Computed values

| Crystal | Symmetry | Case | experiment | Method | Remark | Result |
|---|---|---|---|---|---|---|
| C1 Ge3 Si2 Sn2 | Amm2 | +0.5% uniaxial strain along [010] | - | DFT (PBEsol) | - | longest Sn bond length in the first coordination shell 2.531 angstrom; mean transverse normal strain -0.207 % |
| Al1 N2 Y1 | C2/m | - | - | PET-OMAD-S (machine-learned potential) | - | formation energy per atom -1.43 eV/atom |
| AgCu5Sn2 | Pm | +2% biaxial strain in the (010) plane | - | optB88-vdW | - | DOS near E<sub>F</sub> (about ±0.2 eV) 0.277 states/eV per atom |
| Ru3 W1 | R-3m | - | - | DFT (PBE) | doubtful: it includes the strain energy of another functional's geometry | formation energy per atom 0.40 eV/atom |
| Hf1 O6 Si2 | C222 | - | - | rSCAN | - | effective mass of electrons 0.56 m₀ |
| 14H-silicon carbide | P3m1 | -1.2% biaxial strain in the (0001) plane | unstrained SiC (cubic, F-43m): smallest direct gap 6.0 eV (300 K) | HSE06@PBE | - | computed minimum direct energy gap 3.979 eV |
| coesite (silica) | C2/c | -4.5% biaxial strain in the (001) plane | - | Vashishta (force field) | - | elastic strain energy 14.82 meV per atom; mean in-plane stress (negative in compression) -4.647 GPa |
| Co1 Nb1 Pb1 | F-43m | - | - | DFT (PBEsol) | - | volume per atom 17.8 Å3/atom |
| Bi1 Li2 Nb1 O6 | R3 | - | - | SevenNet-l3i5 (machine-learned potential) | - | bulk modulus B 67 GPa |
| CsSrCl<sub>3</sub> (cesium strontium chloride) | Cm | +0.75% uniaxial strain along [100] | - | optB88-vdW | doubtful | directional harmonic mean hole mass ⟨1/m<sub>h</sub>*⟩⁻¹ 2.127 m₀; elastic strain energy 0.146 meV per atom; stress along the uniaxial loading direction (positive for tension) 0.174 GPa |
| Ag1 Cr2 Cu1 Se4 | Cm | +3% biaxial strain in the (001) plane | - | DFT-LDA | - | length of lattice vector a 13.51 angstrom; b-axis length 3.757 angstrom; length of lattice vector c 6.159 angstrom; volumetric mass density 6.397 g cm⁻³; avg. NN distance r<sub>NN</sub> 2.441 angstrom; shortest bond length from Se to its first coordination sphere 2.400 angstrom |
| Co1 Ge1 Ni1 | P3m1 | - | - | BLYP | - | total magnetic moment per atom 0.14 μ_B/atom |